Computed values

Within PBEsol, rhombohedral Sn2AsPS6 [R3] (remark: doubtful: it includes the strain energy of another functional's geometry) is found to have an energy of mixing from SnPS3 and SnAsS3 in the R-3 structure of 0.615 meV/atom.